{"compound": "Si2H6* + F* → SiH3SiH2* + HF* on Ir(211) predosed to 12.8 F per nm²", "system": "cell cross-section 1.09 nm^2", "method": "RPBE//rev-vdW-DF2", "remark": "the layer rearranges into a higher form than its reference, and a lower one may exist; an adsorbed state may be short-lived; an adsorbate has partly split; an earlier saddle may be higher; the top lies below the separated reactants or products", "reverse barrier height, Eb,rev, from products at infinite separation on the surface [eV]": 0.37}
{"compound": "HCOOH* → CHOH* + O* step on the (10-15) facet of Ru precovered with 0.6 p-cymene per nm²", "system": "1.69 nm² cell, cymene: p-cymene", "method": "rev-vdW-DF2", "remark": "this method missed its lab check on clean surfaces' barriers; the barrier may be far too high, as the path may not begin at the reactant's lowest pose; the search may have missed a lower arrangement of the layer", "reverse barrier height, Eb,rev, from products at infinite separation on the surface [eV]": 1.47}
{"compound": "surface reaction SiH3SiH2(a) → SiH3(a) + SiH2(a) on Si-terminated Mo3Si(110) with O preadsorbed at 5.9 atoms nm⁻²", "system": "cell cross-section 1.35 nm^2", "method": "rev-vdW-DF2", "remark": "this method missed its lab check on clean surfaces' barriers; the layer rearranges into a higher form than its reference, and a lower one may exist", "reverse barrier height, Eb,rev, from products at infinite separation on the surface [eV]": 0.66, "transition-state energy relative to that on the clean surface, both referenced to the gas phase [eV]": 0.28}
{"compound": "the reaction CH4* → CH3* + H* on Si-terminated NbSi2(10-12) precovered with 7.8 CH3 per nm²", "system": "1.53 nm² cell", "method": "r2SCAN+rVV10//rev-vdW-DF2", "remark": "the same calculation in rev-vdW-DF2 missed its lab check on clean surfaces' barriers; the surface itself rearranges; the layer rearranges into a higher form than its reference, and a lower one may exist; may include a further rebuilding of the surface", "reverse barrier height, Eb,rev, from products at infinite separation on the surface [eV]": 0.84}
{"compound": "dissociation of adsorbed SiH3Cl into adsorbed SiH2Cl and H on Mo-covered, Si-terminated tetragonal MoSi2(112) (19.4 Mo nm⁻²)", "system": "cell cross-section 1.24 nm^2", "method": "optB88-vdW//rev-vdW-DF2", "remark": "the same calculation in rev-vdW-DF2 missed its lab check on clean surfaces' barriers; an adsorbed state may be short-lived; the path may rise further; only an estimate, as no saddle converged", "reverse barrier height, Eb,rev, from products at infinite separation on the surface [eV]": 2.32}
{"compound": "reaction C2* → 2 C* on Al/Co-terminated CoAl(110) precovered with 14.3 Al per nm²", "system": "cell cross-section 0.91 nm^2", "method": "rev-vdW-DF2", "remark": "this method missed its lab check on clean surfaces' barriers; the surface itself rearranges; the barrier may be too high, as the path starts above the reactants' lowest state", "reverse barrier height, Eb,rev, from products at infinite separation on the surface [eV]": 1.75}
{"compound": "reaction SiH3Cl* → SiH2Cl* + H* on Si-terminated PtSi(011) (axes b < a < c) precovered with 5.1 F per nm²", "system": "cell cross-section 1.58 nm^2", "method": "optB88-vdW//rev-vdW-DF2", "remark": "the same calculation in rev-vdW-DF2 missed its lab check on clean surfaces' barriers; the surface itself rearranges; the layer rearranges into a higher form than its reference, and a lower one may exist; the products may have a lower form, or attract; the top lies below the separated reactants or products", "reverse barrier height, Eb,rev, from products at infinite separation on the surface [eV]": -0.18}
{"compound": "the reaction H2* → 2 H* on Mo(321) precovered with 6.3 I per nm²", "system": "1.11 nm² cell", "method": "optB88-vdW//rev-vdW-DF2", "remark": "the same calculation in rev-vdW-DF2 missed its lab check on clean surfaces' barriers; getting through the layer probably has a higher barrier; the saddle is mainly another motion than the bond's breaking", "reverse barrier height, Eb,rev, from products at infinite separation on the surface [eV]": 1.18, "saddle-point energy with respect to the gaseous reactant [eV]": 0.07}
{"compound": "Si2H6* → 2SiH3* step on Si-terminated NiSi2(111) + 15.6 Ni/nm²", "system": "cell cross-section 1.15 nm^2", "method": "rev-vdW-DF2", "remark": "this method missed its lab check on clean surfaces' barriers; the surface itself rearranges", "reverse barrier height, Eb,rev, from products at infinite separation on the surface [eV]": 1.35, "saddle-point energy with respect to the gaseous reactant [eV]": -2.30}
{"compound": "SiH2Cl2* → SiHCl2* + H* on the Ni-terminated (100) surface of δ-Ni2Si (b < a < c setting) with 2.9 PF3/nm² preadsorbed", "system": "cell cross-section 1.05 nm^2", "method": "rev-vdW-DF2", "remark": "this method missed its lab check on clean surfaces' barriers; the layer rearranges into a higher form than its reference, and a lower one may exist", "reverse barrier height, Eb,rev, from products at infinite separation on the surface [eV]": 0.45, "saddle-point energy with respect to the gaseous reactant [eV]": -1.45, "transition-state energy relative to that on the clean surface, both referenced to the gas phase [eV]": 0.35}
{"compound": "H2* → 2 H* on Al-terminated Al3Ti(110) with 11.4 Cl atoms per nm² preadsorbed", "system": "cell cross-section 1.4 nm^2", "method": "rev-vdW-DF2", "remark": "this method missed its lab check on clean surfaces' barriers; the surface itself rearranges; the layer rearranges into a lower form than its reference; an adsorbed state may be short-lived; the layer has a lower arrangement that the search missed; the barrier may be far too high, as the path may not begin at the reactant's lowest pose; may include a further rebuilding of the surface; a lower path may have been missed; DFT didn't follow the whole path", "reverse barrier height, Eb,rev, from products at infinite separation on the surface [eV]": 1.25}
{"compound": "reaction Si2H6* → 2 SiH3* on Ni/Si-terminated NiSi(111) precovered with 1.9 dmap per nm²", "system": "1.54 nm² cell, dmap: 1-dimethylamino-2-propoxide", "method": "RPBE//rev-vdW-DF2", "remark": "the layer has a lower arrangement that the search missed", "reverse barrier height, Eb,rev, from products at infinite separation on the surface [eV]": 1.57, "saddle-point energy with respect to the gaseous reactant [eV]": 1.09}